Compound; Symmetry; System; Theory; Remark; Result; experiment
CuO; P42/mmc; (101) surface, 7.6 Å film; LDA; -; work function 5.76 eV; CuO (C2/c): work function = 5.34 eV (photoemission)
(1 1 0) cubic MgIr2Si surface; Fm-3m; film thickness 6.3 Å; PBEsol; -; calculated bandgap energy 0.00 eV; -
(1 0 0) tetragonal Sr2ZrTiO6 surface; I4/m; film thickness 5.6 Å; B3LYP; -; EA 1.17 eV; -
BiSbSeTe2; -; neutral tellurium vacancy defect (VTe) (site 3 of 4) in a sheet, 20-atom supercell; PBEsol+D3(BJ); doubtful; E_vac − E_VBM 4.91 eV; -
TiN; -; niobium substituting for titanium (NbTi), 12.5% Nb-doped; PBEsol; -; electronic density of states near the Fermi level (within about 0.4 eV) 0.394 states/eV per atom; -
monoclinic Sc2AlN3; P2/m; neutral scandium vacancy defect (VSc) (site 3 of 3), 24-atom supercell; PBE; -; "average outward displacement of the defect's nearest neighbors 0.072 angstrom; maximum change in position of a host atom 0.139 angstrom"; -
orthorhombic PtNiGeSi; Pmn21; -; PBEsol; -; electronic density of states near the Fermi level (within about 0.2 eV) 0.293 states/eV per atom; -
6H-CdI2; P-3m1; atomically thin sheet, 2L; vdW-DF; -; calculated bandgap energy 2.33 eV; bulk CdI2 (hexagonal): band gap = 3.47 eV
1T-PtSSe; -; neutral sulfur vacancy defect (VS), 27-atom supercell; PBE+D3(BJ); -; "average outward displacement of the defect's nearest neighbors 0.034 angstrom; maximum change in position of a host atom 0.137 angstrom"; -
(0 0 1) Ge surface; -; 4.3 Å thick hydrogen-passivated film; PBE; -; E_vac − E_VBM 5.48 eV; -
Co3Al4; C2/m; (001) surface, 13.5 Å film; PBEsol; -; "mean nearest-neighbor separation 2.364 angstrom; slab thickness d between the centres of the outermost atoms 11.89 angstrom; shortest interatomic distance 2.329 angstrom"; -
monoclinic Ga2Al5PAs6; Cm; -; GFN1-xTB (tight binding); -; "Hill shear modulus 30.14 GPa; aggregate Young's modulus Y (VRH) 78.24 GPa; frequency of the highest optical mode at Γ in the computed cell 405.6 cm⁻¹; νH 0.298; empirically estimated Vickers hardness 4.552 GPa; aggregate compressional wave velocity VP 5.094 km s⁻¹"; -
(1 1 0) tetragonal W3Mo2 surface; I4/mmm; film thickness 6.7 Å; PET-OMat-S (machine-learned potential); -; surface formation energy 3.06 J/m²; -
trigonal Au2Cu; P-3m1; neutral gold vacancy defect (VAu), 27-atom supercell; PBE; doubtful; electronic density of states near the Fermi level (within about 0.4 eV) 0.334 states/eV per atom; -
monoclinic PtPdGeSi; P21/m; gallium substituting for germanium (GaGe), substituted fraction x = 1/8; PBE; -; substitutional energy -0.55 eV; -
orthorhombic CdHg3I3Br5; Pmm2; -; PBE+D3(BJ); doubtful; directionally averaged hole effective mass (harmonic mean) 0.665 m_0; -
monoclinic Ga3AlAs4; Cm; -; LDA; -; shortest interatomic distance 2.431 angstrom; -
layered hexagonal AlN; P63/mmc; (0001) surface, 12.6 Å film; HSE06@PBE; -; EA 1.69 eV; AlN (phase not stated): electron affinity = 1.9 eV (clean surface, approximate)
monoclinic HfTaS2Te2; P2/m; -; r2SCAN+D3(BJ); -; electronic density of states near the Fermi level (within about 0.2 eV) 0.443 states/eV per atom; -
(10-10) rhombohedral NaInO2 surface; R-3m; film thickness 5.7 Å; HSE06@PBE; -; EA 4.98 eV; -
InAlP2; -; (11-20)-oriented slab, approximately 8 Å thick, {110} in cubic notation; HSE03; -; calculated minimum direct band gap 2.317 eV; -
triclinic Ca8P2SbAsI4; P-1; -; PBE+D3; -; calculated bandgap energy 1.27 eV; -
NaLiNb2O6; R3; -; PBEsol; -; "unit-cell parameter a 5.335 angstrom; lattice parameter c 13.80 angstrom; mass density 4.565 g cm⁻³; mean nearest-neighbor separation 1.957 angstrom; mean Nb–neighbor distance (6 nearest neighbors) 1.997 angstrom"; -
tetragonal RhAl3; P4/mmm; nickel substituting for rhodium (NiRh), substituted fraction x = 1/8; PBE; -; electronic density of states near the Fermi level (within about 0.4 eV) 0.410 states/eV per atom; -
monoclinic InGa3Al2N6; Pm; neutral gallium vacancy defect (VGa) (site 1 of 3), 24-atom supercell; AM05; -; "net spin magnetisation per cell 3 μ_B; maximum atom-resolved spin moment 0.604 μ_B"; -
akimotoite (MgSiO3); -; (11-20)-oriented surface, film thickness 4.7 Å; LDA; -; EA 3.09 eV; -
orthorhombic Cd3ZnTe2S2; Cmm2; -; PBEsol+U; -; CBM effective mass 0.07 m_0; -
tetragonal TlAlF4; I4/mcm; zinc substituting for aluminum (ZnAl), substituted fraction x = 1/4; LDA; doubtful; "net spin magnetisation per cell 0.000 μ_B; maximum atom-resolved spin moment 0.000 μ_B"; -
In2TeSe; P4/mmm; neutral Se interstitial, 32-atom cell, from the pure elements; r2SCAN; doubtful: it includes the strain energy of another functional's geometry; formation enthalpy 0.44 eV; -
NbWMo; Fmm2; -; PBEsol; -; "electronic density of states near the Fermi level (within about 0.2 eV) 0.482 states/eV per atom; average vF 8.073 10⁵ m/s"; -
(0 1 0) orthorhombic W2MoGe2Si4 surface; Imm2; film thickness 19.6 Å; PET-OMAD-S (machine-learned potential); -; surface formation energy 2.37 J/m²; -
orthorhombic CdZnTeSe; Pmm2; -; PBE; -; CdZnTe2–CdZnSe2 mixing energy (P-4m2 endmembers as reference) 16.96 meV per atom; -